{"compound": "Hf2ZrS4Se2", "space_group": "P-3m1", "method": "HSE06+D3(BJ)", "remark": "doubtful: it includes the strain energy of another functional's geometry", "formation energy [eV per atom]": -1.75}
{"compound": "TiCrB4", "space_group": "P6/mmm", "method": "MS-PBEl", "formation energy [eV per atom]": -0.63}
{"compound": "Hf2C3", "space_group": "Cmcm", "method": "DFT (LDA)", "remark": "doubtful: it includes the strain energy of another functional's geometry", "formation energy [eV per atom]": -0.11}
{"compound": "Cd2Hg2SSe3", "space_group": "P3m1", "method": "DFT-r2SCAN", "formation energy [eV per atom]": -0.52}
{"compound": "W2CoPd2Si4", "space_group": "P3m1", "method": "SOGGA11", "formation energy [eV per atom]": 0.09}
{"compound": "Pt4Ag3", "space_group": "R3", "method": "DFT-PBEsol", "formation energy [eV per atom]": 0.02}
{"compound": "Cs2PdF6", "space_group": "Fm-3m", "method": "DFT-r2SCAN", "formation energy [eV per atom]": -2.37}
{"compound": "C7H3F2Sb", "space_group": "P21/m", "method": "HSE06+D3(BJ)", "formation energy [eV per atom]": -0.09}
{"compound": "LuYIn6", "space_group": "P4/mmm", "method": "LAK", "remark": "doubtful: it includes the strain energy of another functional's geometry", "formation energy [eV per atom]": -0.41}
{"compound": "Mn4FePtPd4", "space_group": "P4mm", "method": "DFT-HSE06", "remark": "not the ground state", "formation energy [eV per atom]": -0.53}
{"compound": "La3NiAl3Ge2", "space_group": "P-62m", "method": "MACE-MPA-0 (machine-learned potential)", "formation energy [eV per atom]": -0.68}
{"compound": "TaCoNi2", "space_group": "P4/mmm", "method": "DFT-HSE06", "formation energy [eV per atom]": -0.10}
{"compound": "CdZn7Se8", "space_group": "P3m1", "method": "DFT-PBEsol", "formation energy [eV per atom]": -0.64}
{"compound": "NiAs-type palladium monotelluride", "method": "DFT (LDA)", "remark": "doubtful: it includes the strain energy of another functional's geometry", "formation energy [eV per atom]": -0.31, "experimental value": "formation enthalpy = -37.7 kJ/mol (kotulskite, 298.15 K)"}
{"compound": "EuCuAs", "space_group": "P4/nmm", "method": "SevenNet-0 (machine-learned potential)", "formation energy [eV per atom]": -0.79}
{"compound": "Ga6AlP6As", "space_group": "R3m", "method": "DFT-r2SCAN", "formation energy [eV per atom]": -0.54}
{"compound": "tetragonal silver indium disulfide", "method": "OFR2", "remark": "doubtful: it includes the strain energy of another functional's geometry", "formation energy [eV per atom]": -0.53}
{"compound": "VNiCoGa", "space_group": "F-43m", "method": "SevenNet-l3i5 (machine-learned potential)", "formation energy [eV per atom]": -0.28}
{"compound": "TaMoS2Te2", "space_group": "P3m1", "method": "r2SCAN+D3(BJ)", "formation energy [eV per atom]": -0.63}
{"compound": "InHSe", "space_group": "P-1", "method": "BEEF-vdW", "formation energy [eV per atom]": -0.35}
{"compound": "Sr4InSi3", "space_group": "Pmm2", "method": "N12", "formation energy [eV per atom]": -0.30}
{"compound": "MgZn2WN4", "space_group": "I-42m", "method": "PET-MAD-S 1.6 (machine-learned potential)", "formation energy [eV per atom]": -0.66}
{"compound": "zinc monosulfide (ZnS)", "space_group": "P3m1", "method": "MACE-MPA-0 (machine-learned potential)", "formation energy [eV per atom]": -0.82, "experimental value": "ZnS (cubic, F-43m): formation enthalpy = -205.2 kJ/mol (298 K)"}
{"compound": "K2AgAuTe2", "space_group": "P-6m2", "method": "DFT-r2SCAN", "formation energy [eV per atom]": -0.77}
{"compound": "Sr2Mo2NO5", "space_group": "P4/mmm", "method": "DFT (LDA)", "remark": "doubtful: it includes the strain energy of another functional's geometry", "formation energy [eV per atom]": -2.63}
{"compound": "MgAl2SnO6", "space_group": "P-3m1", "method": "DFT (LDA)", "remark": "doubtful: it includes the strain energy of another functional's geometry", "formation energy [eV per atom]": -2.73}
{"compound": "Hf3Zr2TiAu6", "space_group": "Cmm2", "method": "PET-MAD-S 1.6 (machine-learned potential)", "formation energy [eV per atom]": -0.54}
{"compound": "FeCu12In3", "space_group": "P4/mmm", "method": "DFT-PBEsol", "formation energy [eV per atom]": 0.07}
{"compound": "Sc3Pt", "space_group": "Cmcm", "method": "DFT-r2SCAN", "formation energy [eV per atom]": -0.75}
{"compound": "TiVB2", "space_group": "Amm2", "method": "TM", "formation energy [eV per atom]": -0.92}
{"compound": "MoCu", "space_group": "Pm-3m", "method": "DFT-PBEsol", "formation energy [eV per atom]": 0.50}
{"compound": "Mo6AlSi", "space_group": "P4/mmm", "method": "DFT (LDA)", "remark": "doubtful: it includes the strain energy of another functional's geometry", "formation energy [eV per atom]": 0.05}